HSE06 run on magnesium scandium oxide (Mg3Sc2O6) (#12) finished: volume = 11 Å³ per atom